O monovacancy next to 2 Al substituted for 2 Hf near the interface of amorphous In2O3 capped with amorphous HfO2, 0.0 Å into the amorphous HfO2 from interface 1 by TASK (remark: one site in one model; shallow levels aren't counted; the defect moves or rebonds away from this site; a nearby site is lower; a lower state of another sort isn't counted) -> stable charge with the Fermi level at the VBM of amorphous In2O3 2 e, stable charge with the Fermi level at the CBM of amorphous In2O3 0.00 e